Computed values

Q: What does ωB97M-V//ωB97X-D3(BJ) give for gaseous CO (name: carbon monoxide)?
A: The weight of C-centered 2s orbitals in the vertical-ionization hole orbital is 56 %, the weight of C-centered 2p orbitals in the vertical-ionization hole orbital is 32 %, the weight of O-centered 2p orbitals in the vertical-ionization hole orbital is 8 %, the hole-orbital weight outside the occupied free-atom shells (vertical ionization) is 4 % and the r.m.s. radius of the orbital that loses an electron on vertical ionisation is 1.0 Å.